{"formula": "CsZnBi", "sg": "P4/nmm", "xc": "PBEsol", "remark": "without LO-TO splitting", "ω_max(Γ) [cm⁻¹]": 149}
{"formula": "IrCo2Cu2Al", "sg": "Imm2", "xc": "HSE06", "remark": "doubtful; without LO-TO splitting", "ω_max(Γ) [cm⁻¹]": 339}
{"formula": "SiGe3N4O2", "sg": "P1", "case": "+1.5% biaxial strain in the (001) plane", "xc": "PBEsol", "atomic volume [A^3/atom]": 13.6}
{"formula": "Ca5Ir3S12", "sg": "P-62m", "case": "+0.8% uniaxial strain along [1-100]", "xc": "PBEsol", "atomic volume [A^3/atom]": 19.5}